Calculated properties

Task: estimate the DFT-r2SCAN result for a (001)-cut slab of NiCo (approximately 8 Å in thickness, {10-11}-oriented with respect to the parent hexagonal axes).
Answer: DOS near E_F (about ±0.2 eV) 0.966 states/eV per atom, spin polarisation near the Fermi level -71.54 % and largest atomic spin magnetic moment 1.939 μB

Q: What does DFT-PBEsol give for Al2Ru3CoNb4 (C2)?
A: The mean atomic volume is 16 Å³/atom.

Task: estimate the mBEEF result for Tl2CSe3 (C2/c).
Answer: computed VBM–CBM gap 1.6 eV

Task: estimate the DFT-r2SCAN result for the (100) surface of Al3ZnBa (I-4m2) (film thickness 11.2 Å).
Answer: average nearest-neighbour interatomic distance 2.818 Å, slab thickness d between the centres of the outermost atoms 9.441 Å and shortest interatomic distance d_min 2.592 Å

Q: What does DFT-PBEsol give for neutral Hf on the Cr site (Hf(Cr)) (site 1 of 3) in HfCrCN (P3m1) (supercell size: 48 atoms)?
A: The DOS near E_F (about ±0.4 eV) is 0.464 states/eV per atom, the spin polarisation near the Fermi level is 46.72 %, the M_tot per cell is 23.67 μB and the largest atomic spin magnetic moment is 1.986 μB.

Task: estimate the DFT-HSE06 result for a sheet of FeWO4Cl (P4/nmm) (2 layers) (remark: not the ground state).
Answer: magnetic moment per atom 0.7 μB per atom

Q: What does DFT-r2SCAN give for Nb6ON5 (I4/mmm)?
A: The mass density is 7.012 g/cm³, the average nearest-neighbour interatomic distance is 2.097 Å, the a is 6.061 Å, the length of lattice vector c is 8.296 Å, the mean interatomic distance between oxygen and its 4 nearest neighbouring atoms is 2.189 Å and the mean interatomic distance between nitrogen and its 4 nearest neighbouring atoms is 2.106 Å.

Task: estimate the r2SCAN+D3(BJ)-ATM result for Ca at the Sc position (Ca(Sc)) (site 1 of 2) in C-type Sc2O3 (sublattice concentration 1/16).
Answer: computed largest energy gap near the Fermi level 4.408 eV and computed HOMO-LUMO gap 0.000 eV
In the lab, undoped Sc2O3 (Ia-3) shows a band gap of 6.0 eV (approximate).

Q: What does DFT-PBEsol give for the (001) surface of In2Te (C2/m) (film thickness 18.5 Å)?
A: The average nearest-neighbour interatomic distance is 3.050 Å, the slab thickness d between the centres of the outermost atoms is 16.18 Å and the shortest interatomic distance d_min is 3.013 Å.

Task: estimate the r2SCAN+D4 result for Cu2LaF6 (C2/m).
Answer: magnetic moment per atom 0.1 μB per atom

Q: What does MACE-MPA-0 (machine-learned potential) give for Rh3IrV6 (Amm2)?
A: The polycrystalline transverse sound velocity is 2.518 km/s and the Θ_D (elastic) is 352.4 K.

Task: estimate the PET-OMat-S (machine-learned potential) result for the (010) surface of La6SbTe3S2 (C2/m) (film thickness 13.0 Å).
Answer: surface formation energy 0.8 J/m^2